Simulation summary

At the r2SCAN meta-GGA level, ordered TiGe₀.₅Si₁.₅ [C222] (ε_[001] = +0.75%, uniaxial) (remark: doubtful: the average over energy may be far from the value at the Fermi level itself, and can even change the other way) shows an electronic density of states near the Fermi level (within about 0.4 eV) of 0.341 states/eV per atom.
At the PBE+D3(BJ) level, ReMo₃S₅Se₃ [P3m1] ((0001)-plane biaxial strain: -1.6%) (remark: doubtful: the cells may be in different spin or electronic states, so their differences needn't come from the stated change) shows an electronic density of states near the Fermi level (within about 0.4 eV) of 0.252 states/eV per atom and an E_strain of 6.484 meV/atom.
At the r²SCAN+rVV10 level, Mo₆NaSe₈ [R-3] (pressurized to 4 GPa) shows an electronic density of states near the Fermi level (within about 0.4 eV) of 0.498 states/eV per atom.
At the DFT (PBEsol) level, Sn₈Cu₅Au₃ [P-3m1] shows an electronic density of states near the Fermi level (within about 0.4 eV) of 0.350 states/eV per atom.